Within N12, AlCTa₂ MAX phase is found to have a formation energy of -0.62 eV/atom.
Al₃In₂N₇Sc₂ (Cm) was studied in DD-RSH-CAM, where its calculated band gap equals 3.42 eV.
Within DFT-PBEsol, AuCuPd₆ (P4/mmm) (+1.2% uniaxial strain along [001]) (remark: doubtful) is found to have a density of states within about 0.2 eV of the Fermi level of 1.033 states/eV per atom.
Within r2SCAN+D3(BJ), Hf2VS2Se4 (P-3m1) (+1.6% uniaxial strain along [0001]) is found to have a volume of 23.0 Å³/atom.